Calculated properties

Experiment gives Lu5Ge3 (P63/mcm) a = 8.24, c = 6.17 Å (hexagonal). At the revPBE+D3 level, hexagonal Lu5Ge3 in P63/mcm, No. 193 shows a lattice constant a of 8.193 Å and a lattice constant c of 6.089 Å.